Simulation summary

cubic Y2O3 [Ia-3], Ti on Y's site, on the Y site with 6 O neighbours at a mean 2.28 Å, net spin 0 μB at charge +1 and 1 μB at charge 0; DFT-r2SCAN (remark: the host also self-traps holes; such barriers missed their lab check, and real ones can be far lower); classical hole trapping barrier from configuration-coordinate potential energy curves, defect charge 0 before capture: 1.11 eV; Marcus barrier for hole capture in charge state 0: 1.03 eV
hexagonal La2O3 [P-3m1], vanadium (V, which isn't a vacancy) on La's site, net spin 1 μB at charge +3 and 0 μB at charge +2; DFT-r2SCAN (remark: one charge would lose its carrier to a band; the host also self-traps holes; from an extrapolated curve; such barriers missed their lab check, and real ones can be far lower); classical hole trapping barrier from configuration-coordinate potential energy curves, defect charge +2 before capture: 0.27 eV; Marcus barrier for hole capture in charge state +2: 0.29 eV
diamond cubic Si [Fd-3m], C on Si's site next to interstitial Fe, net spin 3 μB at charge +1 and 2 μB at charge 0, in a metastable form at charge +1; DFT-HSE06 (remark: the pair isn't bound at some charges; from an extrapolated curve; such barriers missed their lab check, and real ones can be far lower); classical hole trapping barrier from configuration-coordinate potential energy curves, defect charge 0 before capture: 0.98 eV
alpha-quartz GeO2 [P3121], N on O's site, net spin 1 μB at charge 0 and 0 μB at charge -1; DFT-r2SCAN (remark: from an extrapolated curve; such barriers missed their lab check, and real ones can be far lower); classical hole trapping barrier from configuration-coordinate potential energy curves, defect charge -1 before capture: 0.69 eV
ordered Hf0.5Zr0.5O2 [Pc], lanthanum replacing hafnium, overall spin moment 2 μB when the defect charge is +1, 1 μB when it is 0; DD-r²SCAN (remark: the same atoms are lower as another defect; the host also self-traps holes; from an extrapolated curve; such barriers missed their lab check, and real ones can be far lower); classical hole trapping barrier from configuration-coordinate potential energy curves, defect charge 0 before capture: 0.01 eV; Marcus barrier for hole capture in charge state 0: 0.02 eV
GaN (gallium nitride), pair made of the gallium vacancy and a fluorine interstitial defect, overall spin moment 0 μB when the defect charge is -2, 1 μB when it is -3; DFT-HSE06 (remark: a lower electronic state was found; one charge is never the lowest (negative U); one vibration describes it poorly; such barriers missed their lab check, and real ones can be far lower); ΔE_b for electron capture, q = -2 (classical, from potential energy curves along the configuration coordinate): 0.97 eV
ZnSe (zinc selenide), zinc vacancy, overall spin moment 1 μB when the defect charge is +1, 0 μB when it is 0; DFT-HSE06 (remark: the same atoms are lower as another defect; from an extrapolated curve; such barriers missed their lab check, and real ones can be far lower); classical hole trapping barrier from configuration-coordinate potential energy curves, defect charge 0 before capture: 0.03 eV; Marcus barrier for hole capture in charge state 0: 0.04 eV
monoclinic hafnium oxide [P21/c], pair made of nitrogen replacing oxygen and tantalum replacing hafnium, 3-fold Hf-coordinated O site, mean distance 2.08 Å, total magnetic moment 1 μB for q = +3 and 0 μB for q = +2, metastable configuration for q = +3; DFT-r2SCAN (remark: one charge is never the lowest (negative U); the pair isn't bound at some charges; such barriers missed their lab check, and real ones can be far lower); ΔE_b for electron capture, q = +3 (classical, from potential energy curves along the configuration coordinate): 1.84 eV
InP (indium phosphide), palladium replacing indium, overall spin moment 2 μB when the defect charge is -1, 1 μB when it is -2; DFT-HSE06 (remark: the spin is unsure; from an extrapolated curve; such barriers missed their lab check, and real ones can be far lower); classical hole trapping barrier from configuration-coordinate potential energy curves, defect charge -2 before capture: 1.57 eV
tetragonal rutile tin dioxide, nitrogen replacing oxygen, overall spin moment 2 μB when the defect charge is +1, 1 μB when it is 0; HISS (remark: one charge is never the lowest (negative U); such barriers missed their lab check, and real ones can be far lower); ΔE_b for electron capture, q = +1 (classical, from potential energy curves along the configuration coordinate): 0.29 eV; non-radiative electron-capture barrier by Marcus theory, starting from charge state +1: 0.51 eV; classical hole trapping barrier from configuration-coordinate potential energy curves, defect charge 0 before capture: 0.02 eV; Marcus barrier for hole capture in charge state 0: 0.04 eV
alpha-tin monoxide, oxygen vacancy, overall spin moment 0 μB when the defect charge is +2, 1 μB when it is +1; DFT-r2SCAN (remark: one charge is never the lowest (negative U); the carrier changes its orbital on the way; such barriers missed their lab check, and real ones can be far lower); ΔE_b for electron capture, q = +2 (classical, from potential energy curves along the configuration coordinate): 0.05 eV; classical hole trapping barrier from configuration-coordinate potential energy curves, defect charge +1 before capture: 0.11 eV
GaP (gallium phosphide), antimony replacing gallium, overall spin moment 0 μB when the defect charge is 0, 1 μB when it is -1; DFT-r2SCAN (remark: one charge would lose its carrier to a band; such barriers missed their lab check, and real ones can be far lower); ΔE_b for electron capture, q = 0 (classical, from potential energy curves along the configuration coordinate): 0.08 eV
4H-silicon carbide [P63mc], pair made of antisite silicon on the carbon sublattice and a fluorine interstitial defect, C(k) site, total magnetization 0 μ_B (q = +3) and 1 μ_B (q = +2); DFT-HSE06 (remark: one charge is never the lowest (negative U); such barriers missed their lab check, and real ones can be far lower); classical hole trapping barrier from configuration-coordinate potential energy curves, defect charge +2 before capture: 0.08 eV
β-gallium oxide [C2/m], pair made of sulfur replacing oxygen and a hydrogen interstitial defect, 3-fold Ga-coordinated O site, mean distance 1.91 Å, total magnetic moment 0 μB for q = +3 and 1 μB for q = +2; DFT-r2SCAN (remark: one charge is never the lowest (negative U); the pair isn't bound at some charges; one vibration describes it poorly; the host also self-traps holes; such barriers missed their lab check, and real ones can be far lower); classical hole trapping barrier from configuration-coordinate potential energy curves, defect charge +2 before capture: 0.54 eV
cubic Sc2O3 [Ia-3], N on O's site, net spin 1 μB at charge +4 and 2 μB at charge +3, in a metastable form at charge +4; DD-r²SCAN (remark: may be a broken-symmetry spin state; one charge is never the lowest (negative U); an unsure charge correction; the carrier changes its orbital on the way; from an extrapolated curve; such barriers missed their lab check, and real ones can be far lower); classical hole trapping barrier from configuration-coordinate potential energy curves, defect charge +3 before capture: 0.11 eV
HfSiO4 (hafnium silicate) [I41/amd], cobalt replacing hafnium, overall spin moment 6 μB when the defect charge is +1, 5 μB when it is 0; DFT-r2SCAN (remark: the same atoms are lower as another defect; the spin is unsure; one charge would lose its carrier to a band; depends on the cell's size; such barriers missed their lab check, and real ones can be far lower); classical hole trapping barrier from configuration-coordinate potential energy curves, defect charge 0 before capture: 0.17 eV
rutile (titanium dioxide), osmium replacing titanium, overall spin moment 2 μB when the defect charge is 0, 1 μB when it is -1; DFT-r2SCAN (remark: depends on the cell's size; from an extrapolated curve; such barriers missed their lab check, and real ones can be far lower); ΔE_b for electron capture, q = 0 (classical, from potential energy curves along the configuration coordinate): 0.02 eV; non-radiative electron-capture barrier by Marcus theory, starting from charge state 0: 0.03 eV
MgO (magnesium oxide), silver replacing magnesium, overall spin moment 2 μB when the defect charge is +1, 1 μB when it is 0; DD-r²SCAN (remark: such barriers missed their lab check, and real ones can be far lower); classical hole trapping barrier from configuration-coordinate potential energy curves, defect charge 0 before capture: 0.49 eV; Marcus barrier for hole capture in charge state 0: 0.36 eV
wurtzite ZnO [P63mc], Ag on Zn's site next to a vacancy of Zn, net spin 1 μB at charge -2 and 0 μB at charge -3; HISS (remark: the pair isn't bound at some charges; an unsure charge correction; such barriers missed their lab check, and real ones can be far lower); ΔE_b for electron capture, q = -2 (classical, from potential energy curves along the configuration coordinate): 0.05 eV; non-radiative electron-capture barrier by Marcus theory, starting from charge state -2: 0.04 eV; Marcus barrier for hole capture in charge state -3: 0.50 eV
tetragonal SrTiO3 [I4/mcm], Mg on Ti's site, net spin 0 μB at charge 0 and 1 μB at charge -1, in a metastable form at charge -1; HISS (remark: one charge is never the lowest (negative U); one vibration describes it poorly; depends on the cell's size; may include a distortion of the host itself; such barriers missed their lab check, and real ones can be far lower); classical hole trapping barrier from configuration-coordinate potential energy curves, defect charge -1 before capture: 0.71 eV
beta-silicon nitride [P63/m], technetium replacing silicon, overall spin moment 3 μB when the defect charge is -4, 2 μB when it is -5; DFT-HSE06 (remark: one charge is never the lowest (negative U); an unsure charge correction; such barriers missed their lab check, and real ones can be far lower); ΔE_b for electron capture, q = -4 (classical, from potential energy curves along the configuration coordinate): 0.11 eV; non-radiative electron-capture barrier by Marcus theory, starting from charge state -4: 0.12 eV
GaAs (gallium arsenide), pair made of sulfur replacing arsenic and the arsenic vacancy, overall spin moment 1 μB when the defect charge is +1, 0 μB when it is 0; DFT-r2SCAN (remark: one charge is never the lowest (negative U); one vibration describes it poorly; such barriers missed their lab check, and real ones can be far lower); classical hole trapping barrier from configuration-coordinate potential energy curves, defect charge 0 before capture: 0.05 eV
InGaZnO4 (IGZO) [P2/m], pair made of the gallium vacancy and the oxygen vacancy, cation-ordered structure, O site coordinated by 2 Ga + 2 Zn, average distance 1.99 Å, total magnetic moment 1 μB for q = +2 and 2 μB for q = +1, metastable configuration for q = +2; DFT-HSE06 (remark: may be a broken-symmetry spin state; one charge is never the lowest (negative U); the carrier's state changes on the way, so the curve is extrapolated; from an extrapolated curve; such barriers missed their lab check, and real ones can be far lower); ΔE_b for electron capture, q = +2 (classical, from potential energy curves along the configuration coordinate): 0.85 eV; non-radiative electron-capture barrier by Marcus theory, starting from charge state +2: 0.78 eV
bixbyite indium oxide, pair made of tin replacing indium and the indium vacancy, at In sites with 6 O neighbors (average 2.18 Å) and 6 O neighbors (average 2.19 Å), spin moment 2 μB in the +2 charge state and 1 μB in the +1 charge state; DFT-r2SCAN (remark: one charge would lose its carrier to a band; from an extrapolated curve; such barriers missed their lab check, and real ones can be far lower); ΔE_b for electron capture, q = +2 (classical, from potential energy curves along the configuration coordinate): 0.38 eV; non-radiative electron-capture barrier by Marcus theory, starting from charge state +2: 0.70 eV